Computed values

1. amorphous InGaZnO4 of low density (4.75 g/cm³), Ga atom (bonded to 4 O; 3.39 Å from the defect) at an O vacancy holding one H (charge -1; as H on metal; the missing O was bonded to 1 Ga and 2 Zn; nearest metals Ga at 1.8 Å, Zn at 2.3 Å, Zn at 2.7 Å, In at 3.1 Å and Ga at 3.8 Å): r²SCAN (remark: not checked against measurements; a learned potential made the glass; metals trap two of the electrons, and in HSE06 such forms are almost never as stable as charge +1; without the cell's charged background, about 0.2 eV higher per unit of positive charge; with the core hole its sign may differ) initial-state Ga 1s binding-energy shift (relative to its element's mean in the defect-free film) -0.19 eV, initial-state Ga 1s binding-energy shift (relative to the same atom without the defect) -0.85 eV
2. amorphous In-Ga-O with In:Ga = 1:1, Ga atom (bonded to 4 O; to 5 O without the defect; 3.30 Å from the defect) at interstitial H (charge -1; as a hydroxyl; nearest metals Ga at 2.5 Å, In at 2.7 Å, Ga at 2.8 Å, In at 3.1 Å and Ga at 3.3 Å): r²SCAN (remark: not checked against measurements; a learned potential made the glass; it may ionize in a larger cell; metals trap two of the electrons, and in HSE06 such forms are almost never as stable as charge +1; includes a lasting rearrangement of the glass; without the cell's charged background, about 0.2 eV higher per unit of positive charge; with the core hole its sign may differ) initial-state Ga 1s binding-energy shift (relative to its element's mean in the defect-free film) -0.04 eV, initial-state Ga 1s binding-energy shift (relative to the same atom without the defect) 0.23 eV
3. non-crystalline Ga2O3, Ga atom (bonded to 4 O; to 5 O without the defect; 2.27 Å from the defect) at an O vacancy (charge +2; the missing O was bonded to 4 Ga; nearest metals Ga at 2.1 Å, Ga at 2.2 Å, Ga at 2.3 Å, Ga at 2.4 Å and Ga at 3.3 Å): r²SCAN (remark: not checked against measurements; a learned potential made the glass; without the cell's charged background, about 0.2 eV higher per unit of positive charge; with the core hole its sign may differ) initial-state Ga 1s binding-energy shift (relative to its element's mean in the defect-free film) 0.13 eV, initial-state Ga 1s binding-energy shift (relative to the same atom without the defect) 0.23 eV
4. amorphous In-Ga-Zn oxide (In:Ga:Zn = 2:3:1), Ga atom (bonded to 4 O; 2.63 Å from the defect) at interstitial H (charge -1; as a hydroxyl; nearest metals Zn at 2.5 Å, Ga at 2.6 Å, In at 2.8 Å, In at 2.9 Å and In at 3.0 Å): r²SCAN (remark: not checked against measurements; a learned potential made the glass; metals trap two of the electrons, and in HSE06 such forms are almost never as stable as charge +1; includes a lasting rearrangement of the glass; without the cell's charged background, about 0.2 eV higher per unit of positive charge; with the core hole its sign may differ) initial-state Ga 1s binding-energy shift (relative to its element's mean in the defect-free film) -0.21 eV, initial-state Ga 1s binding-energy shift (relative to the same atom without the defect) 0.08 eV
5. amorphous In-Ga-Zn oxide (In:Ga:Zn = 1:2:1), Ga atom (bonded to 5 O; 2.71 Å from the defect) at an O vacancy holding one H (charge +1; as H on metal; the missing O was bonded to 1 Ga and 3 Zn; nearest metals Zn at 1.7 Å, Zn at 1.9 Å, Zn at 2.1 Å, Ga at 2.7 Å and In at 3.5 Å): r²SCAN (remark: not checked against measurements; a learned potential made the glass; without the cell's charged background, about 0.2 eV higher per unit of positive charge; with the core hole its sign may differ) initial-state Ga 1s binding-energy shift (relative to its element's mean in the defect-free film) -0.02 eV, initial-state Ga 1s binding-energy shift (relative to the same atom without the defect) 0.55 eV
6. amorphous Ga-Zn-O with Ga:Zn = 1:2, Ga atom (bonded to 4 O; 3.61 Å from the defect) at interstitial H (charge -1; as a hydroxyl; nearest metals Zn at 2.5 Å, Zn at 2.7 Å, Zn at 2.8 Å, Ga at 2.9 Å and Ga at 3.0 Å): r²SCAN (remark: not checked against measurements; a learned potential made the glass; it may ionize in a larger cell; metals trap two of the electrons, and in HSE06 such forms are almost never as stable as charge +1; without the cell's charged background, about 0.2 eV higher per unit of positive charge; with the core hole its sign may differ) initial-state Ga 1s binding-energy shift (relative to its element's mean in the defect-free film) -0.27 eV, initial-state Ga 1s binding-energy shift (relative to the same atom without the defect) -0.04 eV
7. amorphous In-Ga-O with In:Ga = 1:5, Ga atom (neighbours O at 1.86, 1.87 and 1.89 Å; H at 1.64 Å; nearest metal Ga at 3.22 Å; 1.64 Å from the defect) at an O vacancy holding two H (charge +2; as one H on metal and a hydroxyl; the missing O was bonded to 1 In and 3 Ga; nearest metals Ga at 1.9 Å, Ga at 2.2 Å, Ga at 2.3 Å, In at 2.5 Å and Ga at 3.6 Å): r²SCAN (remark: not checked against measurements; a learned potential made the glass; without the cell's charged background, about 0.2 eV higher per unit of positive charge; with the core hole its sign may differ) initial-state Ga 1s binding-energy shift (relative to its element's mean in the defect-free film) 0.70 eV, initial-state Ga 1s binding-energy shift (relative to the same atom without the defect) 0.21 eV
8. amorphous In-Ga-O with In:Ga = 2:1, Ga atom (bonded to 5 O; 3.88 Å from the defect) at an O vacancy holding two H (charge 0; as two H on metals; the missing O was bonded to 4 In; nearest metals In at 2.1 Å, In at 2.2 Å, In at 2.6 Å, In at 2.6 Å and In at 3.5 Å): r²SCAN (remark: not checked against measurements; a learned potential made the glass; with the core hole its sign may differ) initial-state Ga 1s binding-energy shift (relative to its element's mean in the defect-free film) -0.16 eV, initial-state Ga 1s binding-energy shift (relative to the same atom without the defect) 0.04 eV
9. amorphous In-Ga-Zn oxide (In:Ga:Zn = 1:3:2), Ga atom (bonded to 4 O; 3.85 Å from the defect) at an O vacancy (charge 0; the missing O was bonded to 2 Ga and 1 Zn; nearest metals Ga at 1.5 Å, Ga at 1.8 Å, Zn at 2.7 Å, Ga at 3.4 Å and Zn at 3.5 Å): r²SCAN (remark: not checked against measurements; a learned potential made the glass; with the core hole its sign may differ) initial-state Ga 1s binding-energy shift (relative to its element's mean in the defect-free film) 0.17 eV, initial-state Ga 1s binding-energy shift (relative to the same atom without the defect) 0.07 eV